Q: What does r2SCAN give for CaY2SbN (space group P4/mmm)?
A: The ΔH_f is -1.2 eV per atom.

Task: estimate the r2SCAN result for CaIr2SiGe (space group I4mm).
Answer: ΔH_f -0.9 eV per atom

Task: estimate the LDA result for Sr4ZnIn (space group P4/mmm) (remark: doubtful: it includes the strain energy of another functional's geometry).
Answer: ΔH_f -0.2 eV per atom

Q: What does PBEsol give for K2NaAs (space group F-43m)?
A: The ΔH_f is -0.3 eV per atom.